First-principles data

rhombohedral Cu3Pd13S7(40-41) slab (R3m, #160) / RPBE / surface energy γ 0.67 J/m2
ScCu3 (Pm-3m), (100) surface / r²SCAN / surface energy γ 0.76 J/m2
Gd2Ni3Si (P63/mmc), (10-12) surface / r²SCAN / surface energy γ 1.34 J/m2
Th3Ni3Sn4 (I-43d), (110) surface, no spin / r²SCAN / surface energy γ 1.21 J/m2
orthorhombic VSCl(001) slab (Pmmn, #59) / r2SCAN+D4 / surface energy γ 0.11 J/m2
rhombohedral Sr3Co2O6(01-12) slab (R-3c, #167) / r²SCAN (remark: may be polar) / surface energy γ 0.97 J/m2
TbY2Pd (Pnma), (031) surface / r²SCAN / surface energy γ 1.08 J/m2
orthorhombic BiAsS3(610) slab (Pnma, #62) / r²SCAN / surface energy γ 0.17 J/m2
tetragonal Ta4CoBe(001) slab (I422, #97), spin-restricted / r²SCAN / surface energy γ 2.92 J/m2
tetragonal Ag2CuPSe4(110) slab (I-4, #82) / r²SCAN (remark: perhaps lowered by a distortion) / surface energy γ 0.35 J/m2
monoclinic Sn4SI6(20-3) slab (C2/m, #12) / r2SCAN+rVV10 / surface energy γ 0.21 J/m2
tetragonal Sc4AuGa3(001) slab (P4/mmm, #123) / r2SCAN+rVV10 / surface energy γ 1.71 J/m2
monoclinic Mg3Te2Se(101) slab (Cc, #9) / r²SCAN / surface energy γ 0.42 J/m2
trigonal NiAuIn2(11-20) slab (P-3m1, #164), spin-restricted / r²SCAN / surface energy γ 0.97 J/m2
orthorhombic V5GaC2(103) slab (Immm, #71) / r²SCAN / surface energy γ 2.58 J/m2
orthorhombic InAl2N3(110) slab (Cmc21, #36) / r²SCAN / surface energy γ 1.94 J/m2
triclinic Mg2V2O7(010) slab (P-1, #2) / r²SCAN / surface energy γ 0.70 J/m2
FeRu (Pm-3m), (112) surface / r²SCAN / surface energy γ 2.79 J/m2
rhombohedral CaLa2SnO6(01-12) slab (R3, #146) / r²SCAN / surface energy γ 0.95 J/m2
orthorhombic Hf3Fe2Si3(001) slab (Cmcm, #63), spin-restricted / LDA / surface energy γ 2.55 J/m2
CaMg8Pd4 (I4/mmm), (110) surface / r²SCAN / surface energy γ 1.00 J/m2
monoclinic Nd2NiRu(100) slab (P21/m, #11), spin-restricted / r²SCAN / surface energy γ 0.77 J/m2
hexagonal Zr7Pt3(10-10) slab (P63mc, #186) / r²SCAN / surface energy γ 1.61 J/m2
tetragonal ZnInGaSe4(103) slab (I-4, #82) / r2SCAN+rVV10 / surface energy γ 0.66 J/m2
monoclinic Ba2Nb2O7(010) slab (C2/m, #12) / r²SCAN / surface energy γ 0.48 J/m2
trigonal Sr2CaO3(10-12) slab (P-3m1, #164) / r²SCAN / surface energy γ 0.64 J/m2
Ta3Si4 (I4/mmm), (107) surface / r²SCAN / surface energy γ 2.06 J/m2
tetragonal Ag2FeSnSe4(213) slab (I-4, #82) / r²SCAN (remark: may be polar) / surface energy γ 0.36 J/m2
Sr8Ta15NbO48 (P1), (11-1) surface / r²SCAN / surface energy γ 1.11 J/m2
L12 Cu3Au(110) slab / r²SCAN / surface energy γ 1.54 J/m2
Mg2AsN3 (Cmc21), (110) surface / r2SCAN+rVV10 / surface energy γ 1.86 J/m2
orthorhombic Ti3CP(130) slab (Cmcm, #63) / r²SCAN / surface energy γ 1.88 J/m2